{"formula": "BaMnFeAs2", "sg": "I-4m2", "case": "(100) surface, 3.9 Å film", "xc": "GGA-PBEsol", "net magnetic moment μ [μ_B/atom]": 1.06}
{"formula": "PbMnBr4", "sg": "P2/m", "xc": "HISS", "net magnetic moment μ [μ_B/atom]": 0.83}
{"formula": "PrCu2Ge2", "sg": "I4/mmm", "case": "(100) surface, 4.1 Å film", "xc": "PBEsol+SOC", "net magnetic moment μ [μ_B/atom]": 0.44}
{"formula": "DyNiSi2", "sg": "Cmcm", "xc": "HSE", "remark": "not the ground state", "net magnetic moment μ [μ_B/atom]": 1.27}